Simulation summary

| crystal | space group | functional | formation energy [eV per atom] |
|---|---|---|---|
| Ca₄Mg₄Fe₃H₂₂ | P-43m, cubic | DFT-r2SCAN | -0.47 |
| orthorhombic CsAgCl₂ | - | rev-vdW-DF2 | -1.37 |
| Li3Mn2P2F | I4mm | DFT-r2SCAN | -1.31 |
| NaRhF6 | R-3 | DFT-r2SCAN | -2.00 |
| TlPb2Bi | I-4m2 | DFT-r2SCAN | 0.01 |
| Ni₇O₈ | P-1, triclinic | r2SCAN+U | -1.12 |
| LiNpBi | P4/nmm | DFT-r2SCAN | -0.64 |
| Hf₂Os₅B₂ | P4/mmm, tetragonal | DFT-r2SCAN | -0.23 |